Simulation summary

iron substituting for gallium at the 180-degree domain wall on (21-30) in wurtzite GaN, IDB*-type boundary kinked every 2½ cells, advancing by displacement of its kinks, defect in the 0 charge state, 87 Å² of wall per defect; PBEsol on r²SCAN+rVV10 geometries (remark: not checked against measurements); barrier for the wall to step through the defect (easier direction) 0.956 eV; barrier for the wall to step through the defect (harder direction) 0.958 eV; highest overall climb for the wall to pass the defect (easier direction) 1.184 eV; highest overall climb for the wall to pass the defect (harder direction) 1.184 eV; barrier for the same area of wall without the defect 1.095 eV